Q: What does r2SCAN+rVV10 give for layered hexagonal (held flat) ZnO with Ca on 16.7% of the cation sites (stress-free, one quasi-random Zn40Ca8O48 cell)?
A: The crystal volume per cation-sublattice site is 23.86 Å³ and the unit-cell c/a ratio is 1.295.

Q: What does r2SCAN+rVV10 give for ZrO₂:La (Pca2₁, 6.25% cation-site substitution, 1.56% of O sites vacant for charge balance) ((001) film at -2% biaxial strain, one quasi-random Zr30La2O63 cell, lowest unconstrained path found for polarization reversal in 32 formula units)?
A: The volume per cation site (TS) is 33.54 Å³ and the calculated VBM–CBM gap (at the transition state) is 4.04 eV.

Q: What does r2SCAN+rVV10 give for wurtzite AlN with Hf on 6.25% of the cation sites and compensating vacancies on 2.08% of the cation sites ((0001) film at +1% biaxial strain, one quasi-random Al44Hf3N48 cell, uniform polarization reversal through the layered hexagonal structure)?
A: The volume per cation site (TS) is 19.25 Å³, the c/a ratio in the transition-state geometry is 1.396 and the calculated VBM–CBM gap (at the transition state) is 3.18 eV.

Q: What does r2SCAN+rVV10 give for zinc blende AlN with As on 8.33% of the anion sites (stress-free, Al48N44As4 cell)?
A: The crystal volume per cation-sublattice site is 22.23 Å³.

Task: estimate the r2SCAN+rVV10 result for polar orthorhombic HfO₂ with Ce substituting for 12.5% of the cations ((111) film at +2% biaxial strain, one quasi-random Hf28Ce4O64 cell, uniform polarization reversal with the polar and spacer layers swapping roles) (remark: another path to the same state is lower).
Answer: volume per cation site (TS) 36.39 Å³ and calculated VBM–CBM gap (at the transition state) 2.39 eV

Task: estimate the r2SCAN+rVV10 result for Ba-doped antipolar orthorhombic Pbca HfO₂ with 6.25% Ba on the cation sites and 3.12% charge-compensating O vacancies on the O sites (clamped to the polar phase's (001) plane at +2% biaxial strain, in its own lowest orientation, one quasi-random Hf30Ba2O62 cell).
Answer: crystal volume per cation-sublattice site 33.98 Å³ and average in-plane normal stress, (σ_1 + σ_2)/2, tension positive 4.5 GPa

Q: What does r2SCAN+rVV10 give for ZrO₂ in the tetragonal P42/nmc structure with La replacing 6.25% of the cations and Cl replacing 3.12% of the anions (stress-free, one quasi-random Zr30La2O62Cl2 cell) (remark: the tetragonal cell is distorted, and is tetragonal only on average)?
A: The crystal volume per cation-sublattice site is 35.35 Å³.

Q: What does r2SCAN+rVV10 give for ZrO₂:Be (Pca2₁, 3.12% cation-site substitution, 1.56% of O sites vacant for charge balance) ((111) film at 0% biaxial strain, one quasi-random Zr31BeO63 cell, uniform polarization reversal through the tetragonal structure)?
A: The volume per cation site (TS) is 33.85 Å³ and the calculated VBM–CBM gap (at the transition state) is 4.40 eV.

Q: What does r2SCAN+rVV10 give for Si-doped wurtzite AlN with Si on 6.25% of cation sites and charge-compensating vacancies on 2.08% of cation sites ((0001) film at +1% biaxial strain, one quasi-random Al44Si3N48 cell, uniform polarization reversal through the layered hexagonal structure)?
A: The volume per cation site (TS) is 18.44 Å³, the c/a ratio in the transition-state geometry is 1.395 and the calculated VBM–CBM gap (at the transition state) is 3.89 eV.

Task: estimate the r2SCAN+rVV10 result for 3.12 cat.% Ca-doped tetragonal HfO₂ (P42/nmc) with 1.56% compensating plus 3.12% uncompensated vacancies on the O sites (stress-free, one quasi-random Hf31CaO61 cell) (remark: the tetragonal cell is distorted, and is tetragonal only on average).
Answer: crystal volume per cation-sublattice site 33.03 Å³

Q: What does r2SCAN+rVV10 give for the polar Pca2₁ phase of HfO₂ with 6.25 cat.% Al and 6.25 cat.% Nb (clamped to the polar phase's (001) plane at -2% biaxial strain, in its own lowest orientation, one quasi-random Hf28Al2Nb2O64 cell)?
A: The crystal volume per cation-sublattice site is 32.83 Å³ and the average in-plane normal stress, (σ_1 + σ_2)/2, tension positive is 0.7 GPa.

Q: What does r2SCAN+rVV10 give for co-substituted antipolar Pbca-Hf₀.₅Zr₀.₅O₂ with Sc at a cation fraction of 6.25% and H at an anion fraction of 3.12% (stress-free, one quasi-random Hf15Zr15Sc2O62H2 cell)?
A: The crystal volume per cation-sublattice site is 33.20 Å³.

Task: estimate the r2SCAN+rVV10 result for w-ZnO:Cd with Cd at 8.33% of cation sites ((0001) film at +2% biaxial strain, one quasi-random Zn44Cd4O48 cell, uniform polarization reversal through the layered hexagonal structure).
Answer: volume per cation site (TS) 22.54 Å³, c/a ratio in the transition-state geometry 1.420 and calculated VBM–CBM gap (at the transition state) 1.27 eV

Q: What does r2SCAN+rVV10 give for zinc blende GaN with Mg on 12.5% of the cation sites and Sn on 12.5% of the cation sites (stress-free, one quasi-random Ga36Mg6Sn6N48 cell)?
A: The crystal volume per cation-sublattice site is 23.83 Å³.

Q: What does r2SCAN+rVV10 give for Hf₀.₇₅Zr₀.₂₅O₂ in the tetragonal P42/nmc phase with 6.25% silicon substitution on the cation sublattice (stress-free, one quasi-random Hf23Zr7Si2O64 cell) (remark: the tetragonal cell is distorted, and is tetragonal only on average)?
A: The crystal volume per cation-sublattice site is 33.01 Å³.

Task: estimate the r2SCAN+rVV10 result for Y–Ti co-doped polar o-phase HfO₂ (Pca2_1) with Y on 12.5% and Ti on 6.25% of cation sites, compensated by vacancies on 3.12% of O sites (stress-free, one quasi-random Hf26Y4Ti2O62 cell, uniform polarization reversal with the polar and spacer layers swapping roles) (remark: the polar phase is strongly distorted).
Answer: volume per cation site (TS) 33.67 Å³ and calculated VBM–CBM gap (at the transition state) 3.37 eV

Task: estimate the r2SCAN+rVV10 result for Ca/Si co-substituted wurtzite AlN with cation-site fractions of 16.7% Ca and 16.7% Si ((0001) film at -3% biaxial strain, one quasi-random Al32Ca8Si8N48 cell, uniform polarization reversal through the layered hexagonal structure).
Answer: volume per cation site (TS) 22.21 Å³, c/a ratio in the transition-state geometry 1.747 and calculated VBM–CBM gap (at the transition state) 1.82 eV

Task: estimate the r2SCAN+rVV10 result for ZrO₂:Ca (Pca2₁, 6.25% cation-site substitution, 3.12% of O sites vacant for charge balance) ((111) film at 0% biaxial strain, one quasi-random Zr30Ca2O62 cell, lowest unconstrained path found for polarization reversal in 32 formula units) (remark: the polar phase is strongly distorted).
Answer: volume per cation site (TS) 34.26 Å³ and calculated VBM–CBM gap (at the transition state) 3.76 eV

Task: estimate the r2SCAN+rVV10 result for Sr/W co-doped tetragonal HfO₂ (P42/nmc) with 3.12% Sr and 3.12% W on the cation sites (stress-free, one quasi-random Hf30SrWO64 cell) (remark: the tetragonal cell is distorted, and is tetragonal only on average).
Answer: crystal volume per cation-sublattice site 33.43 Å³

Q: What does r2SCAN+rVV10 give for polar orthorhombic ZrO₂ with Ce substituting for 6.25% of the cations ((001) film at +2% biaxial strain, one quasi-random Zr30Ce2O64 cell, uniform polarization reversal through the tetragonal structure) (remark: the tetragonal structure is no minimum here, so the path may pass by others)?
A: The volume per cation site (TS) is 35.43 Å³ and the calculated VBM–CBM gap (at the transition state) is 2.56 eV.

Q: What does r2SCAN+rVV10 give for aluminum-doped, cation-deficient ZnO, hexagonal BN-like polymorph with planarity enforced, 12.5% dopant and 6.25% compensating vacancies on cation sites (stress-free, one quasi-random Zn39Al6O48 cell)?
A: The crystal volume per cation-sublattice site is 21.74 Å³ and the unit-cell c/a ratio is 1.297.

Task: estimate the r2SCAN+rVV10 result for non-polar orthorhombic (Pbcn) HfO2 with Al on 6.25% of the cation sites and V on 6.25% of the cation sites (stress-free, one quasi-random Hf28Al2V2O64 cell).
Answer: crystal volume per cation-sublattice site 35.21 Å³

Q: What does r2SCAN+rVV10 give for HfO₂:La (Pca2₁, 6.25% cation-site substitution, 1.56% of O sites vacant for charge balance) ((001) film at -2% biaxial strain, one quasi-random Hf30La2O63 cell, lowest unconstrained path found for polarization reversal in 32 formula units)?
A: The volume per cation site (TS) is 33.03 Å³ and the calculated VBM–CBM gap (at the transition state) is 4.07 eV.

Task: estimate the r2SCAN+rVV10 result for La–Gd co-doped polar o-phase Hf₀.₅Zr₀.₅O₂ (Pca2_1) with La on 6.25% and Gd on 6.25% of cation sites, compensated by vacancies on 3.12% of O sites (stress-free, one quasi-random Hf14Zr14La2Gd2O62 cell, lowest unconstrained path found for polarization reversal in 32 formula units) (remark: 4f levels left out).
Answer: volume per cation site (TS) 34.73 Å³ and calculated VBM–CBM gap (at the transition state) 4.08 eV

Task: estimate the r2SCAN+rVV10 result for P42/nmc-phase Hf₀.₂₅Zr₀.₇₅O₂ whose cation sites are 6.25% Al and whose O sites are 1.56% vacant, the vacancies compensating the dopant (stress-free, one quasi-random Zr23Hf7Al2O63 cell).
Answer: crystal volume per cation-sublattice site 33.17 Å³

Q: What does r2SCAN+rVV10 give for Mg/Zr co-substituted wurtzite AlN with cation-site fractions of 16.7% Mg and 16.7% Zr ((0001) film at +2% biaxial strain, one quasi-random Al32Mg8Zr8N48 cell, uniform polarization reversal through the layered hexagonal structure)?
A: The volume per cation site (TS) is 21.06 Å³, the c/a ratio in the transition-state geometry is 1.344 and the calculated VBM–CBM gap (at the transition state) is 0.99 eV.

Task: estimate the r2SCAN+rVV10 result for layered hexagonal GaN with its layers held flat and P on 2.08% of the anion sites (stress-free, Ga48PN47 cell).
Answer: crystal volume per cation-sublattice site 22.65 Å³ and unit-cell c/a ratio 1.441

Task: estimate the r2SCAN+rVV10 result for HfO₂:Sc (Pca2₁, 12.5% cation-site substitution, 3.12% of O sites vacant for charge balance) ((111) film at 0% biaxial strain, one quasi-random Hf28Sc4O62 cell, lowest unconstrained path found for polarization reversal in 32 formula units).
Answer: volume per cation site (TS) 32.82 Å³ and calculated VBM–CBM gap (at the transition state) 4.75 eV

Q: What does r2SCAN+rVV10 give for the rock-salt phase of ZnO containing 8.33 at.% Na (cation basis) with a compensating O-site vacancy fraction of 4.17% (stress-free, one quasi-random Zn44Na4O46 cell)?
A: The crystal volume per cation-sublattice site is 19.52 Å³.

Task: estimate the r2SCAN+rVV10 result for the non-polar Pbcn phase of Hf₀.₅Zr₀.₅O₂ (clamped to the polar phase's (011) plane at +2% biaxial strain, in its own lowest orientation, one quasi-random Hf16Zr16O64 cell).
Answer: crystal volume per cation-sublattice site 36.51 Å³ and average in-plane normal stress, (σ_1 + σ_2)/2, tension positive -1.8 GPa

Task: estimate the r2SCAN+rVV10 result for planar-constrained hexagonal h-AlN with 16.7% of the cations replaced by Zn and 16.7% by Si (clamped to the wurtzite phase's (0001) plane at -3% biaxial strain, one quasi-random Al32Zn8Si8N48 cell).
Answer: crystal volume per cation-sublattice site 20.03 Å³, unit-cell c/a ratio 1.705 and average in-plane normal stress, (σ_1 + σ_2)/2, tension positive -35.7 GPa

Task: estimate the r2SCAN+rVV10 result for B/Lu co-substituted wurtzite AlN with cation-site fractions of 16.7% B and 16.7% Lu (stress-free, one quasi-random Al32B8Lu8N48 cell, lowest unconstrained path found for polarization reversal in 48 formula units).
Answer: volume per cation site (TS) 22.03 Å³, c/a ratio in the transition-state geometry 1.536 and calculated VBM–CBM gap (at the transition state) 3.09 eV